formula, case, functional, remark, ¹⁷O quadrupole coupling constant (C_Q) [MHz], quadrupole asymmetry parameter η
a-InGaZnO₄ (cooling rate 3 K/ps), "O atom (bonded to 3 In and 1 Zn at 1.97 to 2.29 Å), sample 1, generated by quenching, no defect introduced", r2SCAN, such values missed their lab check; a learned potential made the glass, 1.62, 0.73